DFT results

We ran HSE on MnSiF6 [#148] and found that its computed smallest direct band-gap energy E_g,dir is 6.89 eV. When Ir2Ti6CoSr7O24 [#1] is calculated with HSE06, of the electrons alone, at long wavelengths, the real part of the refractive index is 2.380 and the double refraction is 0.095. When Ga3AlP4 [I-42m] is calculated with a search for surface states (r2SCAN) (remark: may differ on a face or cut of like energy), the computed in-gap extent of unoccupied surface states below the bulk CBM is 0.48 eV, the computed energy by which filled surface states extend into the bandgap is 0.00 eV and the computed portion of the bandgap spanned by surface states is 0.48 eV. When Hf3YN4 [#194] is calculated with GGA-PBEsol, the volume per atom is 12.0 A^3/atom. We ran r²SCAN on B2 ZnZr(310) and found that its γ_surf is 2.02 J m⁻². We ran the study of a defect (r2SCAN, against HSE06's band edges) on H_i in Cu2Mg2Ca3P4 [#164] and found that its mid-gap defect formation energy in the most favourable chemical-potential limit is 1.04 eV. We ran r²SCAN on Al3Ru2Ni [#65] and found that its E_form is -0.78 eV/atom. When Y2CSe(10-10) [#194] is calculated with r2SCAN+rVV10, the ionization potential is 4.22 eV. When Pt3NaB [#191] is calculated with GGA-PBEsol, the net magnetic moment μ is 0.00 μB/atom. We ran r2SCAN+rVV10 on SnZn2S4 [#82] and found that its volume per atom is 21.9 A^3/atom. We ran RPBE on Ti3GeC2 MAX phase(10-10) and found that its E_ad of H using RPBE is 0.07 eV, its OH adsorption energy (RPBE) is -0.906 eV and its H adsorption energy minus OH adsorption energy (RPBE) is 0.97 eV. When Cu2HgSnSe3S [Cm] is calculated with HSE, the computed smallest direct band-gap energy E_g,dir is 0.41 eV and the computed E_g (with SOC) is 0.36 eV. We ran r2SCAN+U (on a learned potential's structures, which DFT didn't relax again where its forces were small, with any size correction from that potential's own relaxations) on Zr2CoO5 [#63] (ion: Cu, by: interstitial, directions: 1) and found that its E_m (Cu_i, lowest-barrier path) is 1.261 eV. We ran scattering in proportion to the density of states in r2SCAN with spin-orbit coupling on GaMgLa [#189] (temperature: 300, doping: 20) and found that its Seebeck coefficient at 300 K and an electron concentration of 10²⁰ cm⁻³ with a scattering rate proportional to the density of states is 20 uV/K and its thermoelectric power for 10²⁰ holes/cm³ at 300 K in the DOS scattering model is 13 uV/K. We ran r2SCAN+rVV10 on CsCl-type InLa and found that its rigidity modulus is 23 GPa and its modulus of elasticity is 60 GPa. When Al2NiY [#63] is calculated with GGA-PBEsol, the rigidity modulus is 61 GPa and the modulus of elasticity is 151 GPa. We ran r2SCAN+rVV10 on ZrCu3Se3 [#148] and found that its crystallographic density D_x is 6.72 g/cc, its energy relative to competing phases is 185 meV atom⁻¹ and its E_coh is 4.35 eV/atom. We ran a search for surface states (r2SCAN) on Zn2CaN2 [#164] (remark: may differ on a face or cut of like energy) and found that its computed in-gap extent of unoccupied surface states below the bulk CBM is 0.00 eV, its computed energy by which filled surface states extend into the bandgap is 0.06 eV and its computed portion of the bandgap spanned by surface states is 0.06 eV. When the (100) surface of CaZn2Al2 [I4/mmm] is calculated with r2SCAN+rVV10, the γ_surf is 1.31 J m⁻². When Sr2PH [#14] is calculated with r2SCAN+rVV10, the net magnetic moment μ is 0.00 μB/atom. When Al2Cu2TeSe3(11-1) [#5] (atoms: as cut, against: water) is calculated with r2SCAN+rVV10, the VBM depth below vacuum (semi-local functional) is 4.93 eV, the electron affinity E_ea calculated with a semilocal XC functional is 3.56 eV, the driving force for photocatalytic hydrogen evolution at pH 7 (semilocal DFT) is 0.47 eV, the OER driving force of valence-band holes at pH 7 without hybrid-functional correction is -0.32 eV and the minimum band-edge margin for straddling the water redox potentials at neutral pH at the semi-local level is -0.32 eV. When InScO3 [#161] is calculated with HSE, the computed band gap is 4.49 eV. When Vac_O× in V7O13 [#2] is calculated with r²SCAN, the net magnetic moment of the vacancy supercell relative to the pristine supercell is 2 Bohr magnetons. When MoIn3O7 [#4] is calculated with r2SCAN+U (remark: the magnetic order is undecided), the net magnetic moment μ is 0.09 μB/atom. When ZnAg2SiO4 [#7] is calculated with r²SCAN, the K_0 is 113 GPa. When Mg2BaS3 [#71] is calculated with HSE, the computed band gap is 2.93 eV. We ran GGA-PBEsol on PtIr2La6(0001) [#162] and found that its γ_surf is 0.72 J m⁻². When GaHf3C [#63] is calculated with r2SCAN, for its lowest face, the specific surface energy is 2.03 J m⁻² and the Φ is 4.00 eV. We ran HSE on ZnBeGe2N4 [Pc] and found that its HSE06 Fermi surface complexity factor for electrons is 1, its smallest principal electron effective mass (HSE06) is 0.27 m₀, its effective mass m* of electrons along the axis of largest mass from the HSE06 hybrid functional is 0.30 m₀, its HSE06 minimum direct CB1–CB2 splitting near the CBM is 1.87 eV, its assured Fermi surface complexity factor for electrons from HSE06 is 1 and its assured DOS mass m_d* for electrons from HSE06 is 0.28 m₀. We ran r2SCANh on WTi7Ca32N32 [#1] and found that its E_form is -1.31 eV/atom. When MoNbBC(111) [#63] is calculated with r²SCAN, the γ_surf is 2.28 J m⁻². When SrGe(PO4)2 [C2/c] is calculated with r²SCAN, the computed band gap is 5.30 eV.